Calculated properties

formula; space group; measured; functional; remark; theoretical smallest direct gap [eV]
CsErZnTe3; Cmcm; band gap 2.12 eV (orthorhombic, approximate); HSE06, corrected for spin-orbit coupling; 4f levels left out; 1.91